First-principles data

C5Sn3Ti2 (space group P3m1) / r2SCAN / mean electron effective mass: 0.71 electron masses
MgCdZn2Se4 (space group P-42m) / r2SCAN+D4 / mean electron effective mass: 0.14 electron masses
AlGa3PSb3 (space group Pmm2) / HSE06 / mean electron effective mass: 0.15 electron masses
CaGa2O4 (space group P21/m) / LDA / mean electron effective mass: 0.33 electron masses
Cu2LiPSe4 (space group I-42m) / HSE06 (remark: doubtful) / mean electron effective mass: 0.90 electron masses
FLaTe (space group P4/nmm) / r2SCAN / mean electron effective mass: 0.44 electron masses
Cs3H4RbSe4 (space group P1) / HSE06 / mean electron effective mass: 0.36 electron masses
Cd4Hg2SSe2Te3 (space group C2) / r2SCAN / mean electron effective mass: 0.05 electron masses
LiThNS (space group R-3m) / r2SCAN / mean electron effective mass: 0.72 electron masses
CdTa2O6 (space group C2/m) / r2SCAN (remark: doubtful) / mean electron effective mass: 1.51 electron masses
Be4OSe3 (space group P-43m) / PBEsol / mean electron effective mass: 0.37 electron masses
BiLaO6Ti (space group P312) / HSE06 / mean electron effective mass: 0.63 electron masses
InAl2S3 (space group C2/m) / r2SCAN+D3(BJ) / mean electron effective mass: 0.65 electron masses
BaMgO2 (space group P4/nmm) / LDA / mean electron effective mass: 0.48 electron masses
Br6GaGeRb (space group P312) / MS0 / mean electron effective mass: 1.00 electron masses
C2F4Lu3Sc (space group Cm) / HSE06+D3(BJ) (remark: doubtful) / mean electron effective mass: 0.54 electron masses